When Ni at the Σ5 twist boundary on the (001) plane of bcc Mo (substitutional at Mo site, 2.01 solute atoms/nm²) is calculated with r²SCAN + Landauer transport (remark: this method missed its lab check on pure metals' clean boundaries; may not be converged), the segregation-induced change in GB specific resistance is -0.080 fΩ m², the Sharvin-corrected specific resistance is 1.04 fΩ m², the mean electron reflection probability is 56.2 % and the area-normalized Landauer conductance is 0.5411 ×10¹⁵ S/m². We ran r²SCAN+rVV10 on a C atom (in C5H14OSbSiTe; bonded to 3 H and Si; one of 3 alike) of the adsorbed product of the step O-Sb(OEt)2* + Te(SiMe3)2 → O-Sb(OEt)(Te(SiMe3))* + SiMe3(OEt) (earlier: Sb(OEt)3 binds at O-H and loses OEt as EtOH) on (101)-oriented α-cristobalite SiO2 with a single-silanol surface concentration of 4.9 × 10¹⁴ cm⁻² (adsorbate coverage of 0.61 per nm²) (remark: the product may have lower forms) and found that its bond distance R(C–H) is 1.09 angstrom, its bond distance R(C–Si) is 1.86 angstrom and its vertical offset Δz from the highest non-H atom of the pre-adsorption surface is 3.1 angstrom. When SiH3SiH2SiH2* → SiH3SiH2* + SiH2* on Co/Si-terminated CoSi2(110) is calculated with harmonic transition-state theory on RPBE//rev-vdW-DF2 (remark: a bond is so stretched that an adsorbate may be little more than its pieces; the barrier may be far too high, as the path may not begin at the reactant's lowest pose), the log10 of the forward rate coefficient in s⁻¹ at 200 °C is 7.2, the log10 of the forward rate coefficient in s⁻¹ at 300 °C is 8.3, the log10 of the forward rate coefficient in s⁻¹ at 400 °C is 9.0 and the log10 of the site-normalized backward rate constant in s⁻¹ at unit coverages, 300 °C is 4.6. When the reaction Al-O + H2 → Al-H + H-O of one molecule with one Al-O bond in a-Al2SiO5 (one representative bond, d(Al–O) = 1.74 Å, forming ∠Al–O–Al = 100° and 129°, attacked Al bound to 4 O, leaving O to 3 Al) is calculated with rev-vdW-DF2 on r²SCAN+rVV10 geometries (remark: barely checked against measurements; a learned potential made the glass; other bonds change too; probably about 0.2 eV too low, to judge by coupled cluster on molecules; the search is unsure in glasses with a metal; the attacked bond doesn't fully break; a higher saddle may lie on the way), the TS energy (relative to the isolated molecule and bare glass) is 2.54 eV and the activation energy relative to the molecule's lowest-energy state next to the bond is 1.35 eV. When a Zn atom (bonded to 5 O; 3.53 Å from the defect) at an O vacancy with one H 3.4 Å away (charge -1; as H on metal; the missing O was bonded to 3 In and 1 Ga; the metals nearest to the vacant site are Ga at 1.5 Å, Zn at 1.9 Å, Ga at 2.2 Å, Zn at 3.2 Å and Ga at 3.3 Å) in amorphous InGaZnO4 is calculated with LAK on r²SCAN geometries (remark: such values missed their lab check; a learned potential made the glass; metals trap two of the electrons, and in HSE06 such forms are almost never as stable as charge +1), the zinc-67 quadrupolar coupling C_Q is 28.9 MHz. When polar orthorhombic (Pca21) ZrO2 with Sr on 6.25% of the cation sites and Ta on 12.5% of the cation sites (stress-free, one quasi-random Zr26Ta4Sr2O64 cell) is calculated with r²SCAN+rVV10 (remark: not checked against measurements), the one third of the trace of the optical dielectric tensor is 5.05. When the reaction Ni(iPr-dad)2* → Ni(iPr-dad)* + iPr-dad* on Ni/Si-terminated NiSi(010) (axes b < a < c) (iPr-dad: 1,4-diisopropyl-1,4-diazabutadiene) is calculated with harmonic transition-state theory on rev-vdW-DF2 (remark: this method missed its lab check on barriers; the surface itself rearranges; the barrier may be far too high, as the path may not begin at the reactant's lowest pose; the saddle is mainly another motion than the bond's breaking), the log10 of the forward rate coefficient in s⁻¹ at 200 °C is 6.8, the log10 of the forward rate coefficient in s⁻¹ at 300 °C is 8.0, the log10 of the forward rate coefficient in s⁻¹ at 400 °C is 8.8, the log10 of the site-normalized backward rate constant in s⁻¹ at unit coverages, 300 °C is -15.9 and the log10 of the fraction of gas-phase collisions with the surface that lead to reaction at 300 °C is 0.0. We ran r²SCAN on polar orthorhombic HfO2 (space group 29) with cation-site In at 6.25% and compensating O vacancies on 1.56% of the O sublattice ((111) epitaxial film, biaxial strain of -2%, alloy modelled by one Hf30In2O63 SQS, spatially uniform switching by oxygen transit through the metal planes, via Pbcm) (remark: the same calculation in r2SCAN+rVV10 missed its lab check; real films switch at far lower fields) and found that its forward intrinsic coercive field (maximum-slope estimate from the switching path) is 22.4 MV/cm and its ideal coercive field from the steepest point of the switching energy profile, backward is 19.4 MV/cm. When the removal of one surface atom as H2O(g) on rearranged configuration of clean monoclinic ZrO2(001) after HF adsorption at 8.4 molecules/nm² (1.07 nm^2 surface supercell) is calculated with RPBE//r²SCAN+rVV10 (remark: not checked against measurements; a rebuilt layer, which a real surface needn't reach; an upper bound), the E_rem, lowest value among the sites found, any ligands sourced from the surface is -0.06 eV. When a single Cu adatom at a square-microfacet (A-type) step on the Ag(111) surface is calculated with transition-state theory on r²SCAN+rVV10 (remark: this method missed its lab check on barriers), the per-path rate constant for hopping along the foot of the step at 25 °C is 610000 s⁻¹, the per-path rate constant for hopping along the foot of the step at 100 °C is 1.4e+07 s⁻¹, the per-path rate constant for hopping along the foot of the step at 250 °C is 5.2e+08 s⁻¹ and the per-path rate constant for hopping along the foot of the step at 400 °C is 3.8e+09 s⁻¹. When Mg on Ga's site in GaAl3P4 (P-43m) (an ordered alloy) is calculated with r²SCAN with HSE06 band edges + a hydrogenic model with r²SCAN's band mass (remark: this method missed its lab check), the charge-state transition level (0/-1) referenced to the VBM is 0.12 eV and the charge-state transition level (0/-1) under the CBM is 2.19 eV. We ran r²SCAN+rVV10 on the reaction Si-H + NH3 → Si-NH2 + H2 of one molecule with one Si-H bond in silicon-rich hydrogenated amorphous silicon nitride (SiN:H) with 13% H (modelled as Si52N56H16) (at one 1.49 Å bond picked for a low transition state, with the attacked Si bonded to 2 H and 2 N, and the leaving H to 1 Si, in the product) (remark: the glass is a bond-switching model) and found that its distance between the attacked Si and the N of the molecule is 1.70 angstrom. We ran RPBE on r²SCAN+rVV10 geometries on an orthorhombic (Pca2_1) HfO2(001) ferroelectric capacitor with W(110) electrodes at zero bias (8 cation planes thick, bcc W strained to fit the film, abrupt single-domain model, polarization counted from cubic fluorite, with 1/2 O added and 1/2 H added for each outermost cation at its top interface, polarized toward the top interface) (remark: not checked against measurements) and found that its Δ(E_CBM − E_F) at the top interface relative to the stoichiometric termination is -0.26 eV. When an O atom (neighbours Zn at 1.94 Å (which has 4 O), Zn at 2.04 Å (4 O), Zn at 2.05 Å (5 O), In at 2.06 Å (5 O)) in amorphous In-Zn-O with In:Zn = 1:5 (no defects, quench #4, broadening = 1 eV, energy calibrated to expt. ZnO peak) is calculated with r²SCAN with a full core hole (remark: not checked against measurements; a learned potential made the glass), the O K-edge absorption cross section at the 1st of 2 peaks is 1.06 Mb and the oxygen K-edge photoabsorption cross section at peak 2 of 2 is 0.68 Mb. When Sc on Hf's site next to interstitial H in HfZrO4 (Pc) (polar orthorhombic phase, Hf and Zr in alternate (001) planes, charge +1, spin 1/2, about C1 symmetry, nucleus: O with 1 Sc at 2.15 Å, 1 Hf at 2.26 Å and 1 Zr at 2.28 Å, with the most spin) is calculated with r²SCAN on HSE06 geometries (remark: in a test radical the isotropic part was over 25% off the all-electron value), the isotropic part of the ¹⁷O hyperfine tensor is -86.4 MHz and the ¹⁷O dipolar hyperfine coupling T (A∥ = a_iso + 2T) is -108 MHz. When the band of the twist of NH2 bonded to Hf and Si (the higher in wavenumber of 2 such; one mode per cell) at the reacting site after the step N-H* + N-HfCl3* → (N)2HfCl2* + HCl (earlier: HfCl4 binds at N-H and loses Cl as HCl) on β-Si3N4(0001) with surface densities of 6.0 nm⁻² for NH2 and 6.0 nm⁻² for NH (supercell cross-section 1.5 nm²) is calculated with GGA-PBEsol (remark: such values missed their lab check in r2SCAN+rVV10; another conformer than in r2SCAN+rVV10; the product may have lower forms), the ω_harm is 952 cm⁻¹. When the etch step (*Ge)2(*GeH)GeH + H2O(g) + H2O(g) → (*Ge)2GeH(OH) + *GeH2 + H2O(g) (H2O breaking the Ge-Ge dimer bond, with a second H2O as the proton's relay) on (100) germanium with a 2×1 dimer reconstruction and every dimer atom singly H-terminated (supercell cross-section 1.28 nm²) is calculated with RPBE//r²SCAN+rVV10 (remark: r2SCAN+rVV10 missed its lab check on barriers), the reaction barrier measured from the adsorbed initial state is 1.12 eV, the ΔE‡ measured from the separated reactants is 1.20 eV and the E_a,rev (from adsorbed products) is 0.77 eV. We ran r²SCAN+rVV10 on a gain peak (mostly the symmetric C-H stretch of CH3 bonded to C; the lower in wavenumber of 2 such) in the infrared difference spectrum (after less before, reacting groups only, field normal to the surface, 20 cm-1 line width) of the step O-H* + GaEt3 → O-GaEt2* + C2H6 on hydroxylated monoclinic HfO2(-111), with 2.3 terminal OH and 2.3 bridging OH per nm² (1.3 nm² cell) (remark: such values missed their lab check in r2SCAN+rVV10; the product may have lower forms) and found that its ω_harm is 2960 cm⁻¹. When the fcc Al Σ3(111)[1-10] symmetric tilt GB (coherent twin) with H solute (interstitial solute, areal density 1.21 nm⁻²) is calculated with r²SCAN (remark: the solute's site lies off the boundary plane), the shortest H–Al interatomic distance is 1.79 angstrom and the increase in normal expansion over the pure, solute-free grain boundary is 0.00 angstrom. When Be on Ga's site next to S on O's site in β-Ga2O3 (C2/m) (charge -1, on the Ga site with 4 O at 1.84 to 1.87 Å and the O site with 3 Ga at 1.84 to 1.94 Å, atom: Ga with 5 O at 1.94 to 2.11 Å and 1 S at 2.26 Å, 2.3 Å from the defect) is calculated with HSE06 ΔSCF on r²SCAN geometries (remark: such values missed their lab check, which had only other elements), the ΔE_B(Ga 2p) relative to the same site in the perfect lattice is -0.48 eV and the Ga 2p core-level binding energy shift relative to the average over Ga sites in the perfect crystal is -0.52 eV. When a Zn atom (bonded to 3 O; to 4 O without the defect; 3.69 Å from the defect) at an O vacancy holding one H (charge -1; as H on metal; the missing O was bonded to 2 Ga and 1 Zn; nearest metals Zn at 1.8 Å, Ga at 1.8 Å, Ga at 2.4 Å, Ga at 3.0 Å and Ga at 3.2 Å) in amorphous Ga-Zn oxide (Ga:Zn = 2:1) is calculated with LAK on r²SCAN geometries (remark: such values missed their lab check; a learned potential made the glass; it may ionize in a larger cell; metals trap two of the electrons), the zinc-67 quadrupolar coupling C_Q is 37.1 MHz. When gaseous LaCl2(OtBu)⁺ (doublet, cation of: (tert-butoxo)dichlorolanthanum) is calculated with ωB97X-D3(BJ), the charge on the La atom from Hirshfeld population analysis (HPA) is 1.11 e, the partial charge per Cl atom (Hirshfeld) is -0.24 e, the total Hirshfeld charge of the OC(CH₃)₃ fragment is 0.38 e, the unpaired spin population on lanthanum from Hirshfeld analysis is 0.02, the per-atom Cl Hirshfeld spin population is 0.01 and the Hirshfeld spin population on the tert-butoxide ligand is 0.97. When an interstitial nickel atom in cubic Sc2O3 is calculated with r²SCAN with HSE06 band edges (remark: a lower state may be missing), the zero-phonon transition energy for hole capture by the q = +1 defect is 3.12 eV, the reorganisation energy λ for hole capture by a centre of charge +1 is 1.15 eV, the mean energy of the phonons coupled to hole capture by a centre of charge +1 is 61 meV, the lower limit of the Huang-Rhys parameter for hole capture at q = +1 is 19.1, the classical hole capture barrier (q = +1) is 0.83 eV and the photoluminescence linewidth at 300 K for recombination of a valence-band hole with the defect in charge state +1 is 0.69 eV. We ran r²SCAN on a pair of substitutional magnesium (replacing ruthenium) and interstitial carbon atoms in Ru (P63/mmc, no. 194) (supercell of 96 sites, pair distance 3.29 Å, 3 shared host neighbours, C with 6 neighbouring Ru) and found that its minimum C-Ru distance is 1.99 angstrom. We ran RPBE at r²SCAN's lattice on N on P's site next to a vacancy of P in zinc-blende InP (F-43m) (charge +1, C1 symmetry, local vibrational mode: the 3rd highest of 3) (remark: the structure may be metastable in r2SCAN) and found that its vibrational wavenumber in the harmonic approximation using a cell with 64 sites and a single k point is 390 cm⁻¹. When an O atom (neighbours Ga at 1.97 Å (which has 5 O), In at 2.17 Å (6 O), Ga at 2.18 Å (5 O), In at 2.19 Å (7 O)) in amorphous In-Ga-O with In:Ga = 2:1 (no defects, quench #5, broadening = 1 eV, energy calibrated to expt. ZnO peak) is calculated with r²SCAN with half a core hole (remark: not checked against measurements; a learned potential made the glass), the O K-edge absorption cross section at the 1st of 4 peaks is 1.15 Mb, the oxygen K-edge photoabsorption cross section at peak 2 of 4 is 0.79 Mb, the O K-edge absorption cross section at the 3rd of 4 peaks is 0.83 Mb and the O K-edge absorption cross section at the 4th of 4 peaks is 0.79 Mb. When NiCl2* dissociation into NiCl* and Cl* on Si-terminated NiSi2(111) with 15.6 preadsorbed Ni atoms per nm² (cell cross-section 1.15 nm^2) is calculated with harmonic transition-state theory on r²SCAN+rVV10//rev-vdW-DF2 (remark: the same calculation in rev-vdW-DF2 missed its lab check on clean surfaces' barriers), the log10 of the forward rate coefficient in s⁻¹ at 200 °C is 7.7, the log10 of the forward rate coefficient in s⁻¹ at 300 °C is 8.5, the log10 of the forward rate coefficient in s⁻¹ at 400 °C is 9.1, the log10 of the site-normalized backward rate constant in s⁻¹ at unit coverages, 300 °C is 11.9 and the log10 of the fraction of gas-phase collisions with the surface that lead to reaction at 300 °C is 0.0. When a cobalt substitutional on tin in rutile SnO2 (charge 0, spin 1/2, about D2h symmetry, nucleus: Co with 6 O at 1.91 to 1.93 Å, part of the defect and with the most spin) is calculated with r²SCAN on HSE06 geometries, the Voronoi spin population of the atom is 0.900 electrons. When an O atom (neighbours In at 2.06 Å (which has 5 O), In at 2.14 Å (5 O), In at 2.14 Å (5 O)) in amorphous In-Ga-O with In:Ga = 3:1 (no defects, quench #8, broadening = 1 eV, energy calibrated to expt. ZnO peak) is calculated with LAK with a full core hole on r²SCAN geometries (remark: such values missed their lab check; a learned potential made the glass), the leading-edge position of the O K-edge XAS at σ_abs = 0.25 Mb is 531.05 eV, the O K-edge XAS centroid (528–548 eV) is 538.40 eV, the position of the 1st of 5 absorption peaks at the O K edge is 532.6 eV, the absorption peak position E_peak at the O K edge (peak 2 of 5) is 535.8 eV, the O K-edge absorption peak energy (3rd of 5 peaks) is 538.3 eV and the X-ray absorption peak energy E_p (O K edge, 4th of 5 peaks) is 544.5 eV. We ran RPBE//rev-vdW-DF2 on the reaction Ir(EtCp)(cod)* → Ir(cod)* + (EtCp)* on Ir(211) precovered with 1.1 (EtCp) per nm² (1.82 nm² cell, cod: 1,5-cyclooctadiene) (remark: the barrier may be far too high, as the path may not begin at the reactant's lowest pose; the layer rearranges into a higher form than its reference, and a lower one may exist; the search may have missed a lower arrangement of the layer; the path may rise further; any barrier to entering the layer is left out; only an estimate, as no saddle converged) and found that its saddle-point energy with respect to the gaseous reactant is 1.65 eV. When a C atom (bonded to 3 H and O; one of 4 alike) of intact adsorbed Sn(OMe)4 on pristine Cu(111) (adsorbate coverage of 1.14 per nm²) is calculated with r²SCAN on r²SCAN+rVV10 geometries (remark: partly dissociated, with a bond stretched by over 18%; the hole is probably overscreened in this small cell; a charge-transfer final state, so the main line may lie higher), the QTAIM charge of C in the presence of the core hole, including the hole's charge is -0.60 e and the Bader electron gain ΔN of the adsorbate in response to core ionization (overestimates the transferred charge) is 0.64. We ran r²SCAN on InGaZnO4 (R3m) doped with bromine to 7.7×10²⁰ atoms/cm³ (1.56% of the oxygen sites) (Ga and Zn in separate layers, periodic neutral dopants, site beside 1 Ga and 3 Zn, undoped r2SCAN lattice, no SOC) (remark: not checked against measurements) and found that its electron Fermi energy (E_F − E_c) from the unperturbed host band structure at the same carrier concentration is 1.000 eV and its DOS at the Fermi level in the rigid-band approximation (undoped host, same electron density) is 1.5e+21 per eV per cm³.